Computed values

crystal; symmetry; system; theory; remark; result
H-type La2Si2O7; P-1; +1.6% uniaxial strain along [010], other dimensions held; DFT (r2SCAN); -; "energy relative to the unstrained cell 1.785 meV/atom; uniaxial stress, positive in tension 2.647 GPa"
TiVN2; C2/m; uniaxial [001] strain of +1.5%, laterally clamped; CHGNet 0.3.0 (machine-learned potential); -; "energy relative to the unstrained cell 1.713 meV/atom; uniaxial stress, positive in tension 3.815 GPa"
hexagonal Mn5Ge3; P6_3/mcm; -2.4% biaxial strain parallel to (0001); CHGNet 0.3.0 (machine-learned potential); -; "energy relative to the unstrained cell 8.642 meV/atom; mean in-plane stress, positive in tension -4.078 GPa"
BaCaTi2O6; Pmm2; (100)-plane biaxial strain: +2.4%, cell clamped out of plane; MACE-MPA-0 (machine-learned potential); -; "energy relative to the unstrained cell 9.143 meV/atom; mean in-plane stress, positive in tension 4.340 GPa"
zircon-type scandium orthovanadate; -; -2.4% [001] uniaxial strain; PET-MAD-S 1.6 (machine-learned potential); -; "energy relative to the unstrained cell 5.899 meV/atom; uniaxial stress, positive in tension -6.766 GPa"
A15 V3Pd; -; +3.6% shear deformation between [110] and [001]; MEAM (force field); -; "energy relative to the unstrained cell 3.717 meV/atom; shear stress 2.304 GPa"
Ag2CdZn3Ga2S8; P1; -1.5% uniaxial strain along [010]; SevenNet-0 (machine-learned potential); -; "energy relative to the unstrained cell 0.868 meV/atom; uniaxial stress, positive in tension -0.836 GPa"
PtF4; I41md; -0.75% uniaxial strain along [110]; BLYP; -; "energy relative to the unstrained cell -0.257 meV/atom; uniaxial stress, positive in tension 0.112 GPa"
cubic mercury(II) telluride; F-43m; -3% biaxial strain parallel to (110); Stillinger-Weber (force field); -; "energy relative to the unstrained cell 12.14 meV/atom; mean in-plane stress, positive in tension -1.926 GPa"
Sr2HgAsSb; Cmc2_1; -0.5% biaxial strain parallel to (001); BEEF-vdW; -; "energy relative to the unstrained cell 0.382 meV/atom; mean in-plane stress, positive in tension -0.357 GPa"
Y2ScAlO6; R-3; uniaxial [0001] strain of +1.6%, laterally clamped; DFT-PBEsol; -; "energy relative to the unstrained cell 1.857 meV/atom; uniaxial stress, positive in tension 3.673 GPa"
KLaSn2O6; P4/mmm; uniaxial [100] strain of +2.4%, laterally clamped; vdW-DF-cx; -; "energy relative to the unstrained cell 6.691 meV/atom; uniaxial stress, positive in tension 6.248 GPa"
Zr3MoRu2Si3; Amm2; -1.5% [001] uniaxial strain; DFT-PBEsol; -; "energy relative to the unstrained cell 3.282 meV/atom; uniaxial stress, positive in tension -4.208 GPa"
Au2InGa2; P6_3/mmc; +3% [0001] uniaxial strain; rev-vdW-DF2; doubtful; energy relative to the unstrained cell 6.548 meV/atom
Sc7Ge2Te2; Imm2; +1.5% [001] uniaxial strain; PET-MAD-S 1.6 (machine-learned potential); -; "energy relative to the unstrained cell 1.315 meV/atom; uniaxial stress, positive in tension 1.221 GPa"
Mo3WO12; Cm; +1% biaxial strain parallel to (001); rev-vdW-DF2; -; "energy relative to the unstrained cell 1.887 meV/atom; mean in-plane stress, positive in tension 2.454 GPa"
FeSbSe; P2_1/c; -1.2% biaxial strain parallel to (001); PET-OMat-S (machine-learned potential); -; "energy relative to the unstrained cell 5.016 meV/atom; mean in-plane stress, positive in tension -3.762 GPa"
K2SnAs2; Ibam; -0.8% [010] uniaxial strain; CHGNet 0.3.0+D3(BJ) (machine-learned potential); -; "energy relative to the unstrained cell 0.110 meV/atom; uniaxial stress, positive in tension -0.143 GPa"
Sn; Cmcm; +1.5% biaxial strain in the (001) plane; PET-MAD-S 1.6 (machine-learned potential); -; "energy relative to the unstrained cell 3.493 meV/atom; mean in-plane stress, positive in tension 0.987 GPa"
Ga2Al3P5; Cm; +1.5% [100] uniaxial strain; MACE-MPA-0+D3(BJ) (machine-learned potential); -; "energy relative to the unstrained cell 1.943 meV/atom; uniaxial stress, positive in tension 2.056 GPa"
Cs2NiBrCl5; I4mm; +1.2% biaxial strain parallel to (001); DFT (r2SCAN); -; "energy relative to the unstrained cell 0.288 meV/atom; mean in-plane stress, positive in tension 0.224 GPa"
Ti3Se4; C2/m; +1.2% shear strain between [010] and [001]; PET-OMat-S (machine-learned potential); -; "energy relative to the unstrained cell 0.365 meV/atom; shear stress 0.494 GPa"
CaAg6Ge2; P4/mmm; -2% biaxial strain parallel to (001); HSE12s; doubtful; energy relative to the unstrained cell 4.517 meV/atom
FePt2Ni; P4/mmm; -0.75% biaxial strain parallel to (001); EAM (force field); -; "energy relative to the unstrained cell 0.564 meV/atom; mean in-plane stress, positive in tension -0.973 GPa"